trigonal CsLiPbF6 (P312) | SevenNet-l3i5 (machine-learned potential) (remark: without LO-TO splitting) | highest phonon wavenumber at q = 0 (without LO–TO splitting): 451 cm^-1
monoclinic ordered Cd0.25Zn0.75Te (Pm) | DFT-r2SCAN (remark: without LO-TO splitting) | highest phonon wavenumber at q = 0 (without LO–TO splitting): 182 cm^-1
hexagonal BaO (P6_3/m) | LAK (remark: doubtful: it includes the strain energy of another functional's geometry) | energy relative to the P63/mmc phase: 122.4 meV atom⁻¹
cubic ordered Mg0.25Hg0.75Te (P-43m) | DFT-HSE06 | calculated VBM–CBM gap: 0.73 eV
CsKNa2Te2 (P4mm) | DFT-PBEsol | B0: 17 GPa
trigonal SnPt2Se6 (P-3m1), +0.5% biaxial strain in the (0001) plane | r2SCAN+D3(BJ)+SOC | volume: 22.9 Å^3/atom
tetragonal SrPdP (I4_1md), -0.5% uniaxial strain along [100] | MS2 | volume: 21.6 Å^3/atom
orthorhombic V3Ru (Immm) | DFT-r2SCAN | electronic DOS in a window of about ±0.2 eV centered on the Fermi energy: 0.617 states/eV per atom | Fermi velocity averaged over the Fermi surface: 4.431 10⁵ m/s